formula & symmetry & method & atomic volume [A^3/atom] \\
\hline
Ag₂AsSe₃ & Imm2 & r2SCAN & 25.8 \\
aluminum vanadium oxide AlV₃O₉ & C2/c & r²SCAN+U & 14.5 \\